Simulation summary

Within GGA-PBEsol, MnCo$_{2}$Bi$_{3}$S$_{6}$ (space group C2/m) is found to have a crystal density of 7.021 g/cm³, a mean NN distance of 2.390 angstrom, a cell parameter a of 5.851 angstrom, a b-axis length of 10.14 angstrom, a lattice parameter c of 8.156 angstrom and a β (conventional cell) of 104.1 °. The (010) surface of Cd2Hg3S3Se2 (space group Imm2) (6.3 Å film) was studied in SOGGA (remark: doubtful: it includes the strain energy of another functional's geometry), where its surface energy equals 0.30 J m⁻². Within GGA-PBEsol, the In$_{2}$GaP$_{2}$Sb (100) surface (space group I$\bar{4}$m2) (film thickness 4.2 Å) is found to have a surface energy of 0.48 J m⁻². An ultrathin sheet of Bi$_{2}$Sb$_{2}$S$_{3}$Te$_{3}$ was studied in SCAN+rVV10, where its E$_{vac}$ − E$_{VBM}$ equals 5.23 eV. Within GGA-PBEsol, Pt substituting for Au (site 1 of 2) in AuIn2 (space group P31m) (1 in 9) is found to have an electronic DOS in a window of about ±0.4 eV centered on the Fermi energy of 0.415 states/eV per atom. Within r²SCAN, the (11-20) surface of Co5Cu2 (space group R-3m) (4.9 Å film) is found to have a mean NN distance of 2.365 angstrom, a film thickness (nucleus to nucleus) of 3.628 angstrom and a shortest interatomic distance of 2.323 angstrom. Within r²SCAN, a C atom occupying a P lattice site (site 2 of 2) in GaAl$_{6}$P$_{4}$As$_{3}$ (space group Imm2) (1/8 substitution) is found to have a cell parameter a of 3.879 angstrom, a b-axis length of 27.29 angstrom, a lattice parameter c of 5.471 angstrom, a doped-site bond distance d$_{avg}$, averaged over the 4 nearest neighbours of 2.000 angstrom and a volumetric strain based on volume per atom of -3.776 %. Within r²SCAN+rVV10, a Fe atom occupying a Ta lattice site in A15 Ta$_{3}$Au (space group Pm$\bar{3}$n) (1/24 substitution) is found to have a substitution energy E$_{sub}$ of 0.52 eV. Within r²SCAN, the (10-11) surface of TiCo6Sn6 (space group P6/mmm) (4.0 Å film) is found to have an electronic DOS in a window of about ±0.2 eV centered on the Fermi energy of 0.624 states/eV per atom, a near-E$_{F}$ spin polarization of -32.85 % and a largest on-site spin moment of 1.899 μB. Within r²SCAN, a neutral Nb-on-Ta antisite in TaNbW6 (space group P4/mmm) (32-atom cell) is found to have a mean outward relaxation of the nearest neighbours around the defect of -0.003 angstrom and a maximum displacement of a host atom from its unrelaxed position of 0.004 angstrom. the CaTaGe (101) surface (space group P4/nmm) (film thickness 3.6 Å) was studied in AM05 (remark: doubtful: it includes the strain energy of another functional's geometry), where its surface energy equals 1.81 J m⁻². Within r²SCAN, TiV$_{2}$Mo (space group F$\bar{4}$3m) is found to have a cell parameter a of 6.153 angstrom. Within r²SCAN, Pt3B2 (space group R-3c) is found to have a C$_{33}$ of 270.8 GPa, a C$_{44}$ of 127.8 GPa, a Poisson's ratio (Voigt–Reuss–Hill average) of 0.350, a longitudinal sound speed in the polycrystalline material of 4.754 km/s, a polycrystalline shear wave velocity of 2.283 km/s and a θ$_{D}$ from elastic constants of 331.1 K. Within HSE, a (11$\bar{2}$0) slab of MgZnIn (ca. 9 Å thick, outermost indium exchanged for tin) is found to have an electronic DOS in a window of about ±0.2 eV centered on the Fermi energy of 0.444 states/eV per atom. Ga$_{3}$AlN$_{3}$As (space group Pm) was studied in r²SCAN+D4, where its electronic DOS in a window of about ±0.4 eV centered on the Fermi energy equals 0.039 states/eV per atom. Within GGA-PBEsol, SrCaYAgSe$_{4}$ (space group P2/m) is found to have a harmonic mean of the directional hole effective masses of 0.500 m_e, a modulus of rigidity (Hill average) of 26.45 GPa, an aggregate Young's modulus Y (VRH) of 68.83 GPa, an ω$_{max}$(Γ) of the simulation cell of 230.3 cm⁻¹, a formation energy referenced to the P2/m phases of Ca$_{2}$YAgSe$_{4}$ and Sr$_{2}$YAgSe$_{4}$ of -7.743 meV per atom and a Poisson's ratio (Voigt–Reuss–Hill average) of 0.301.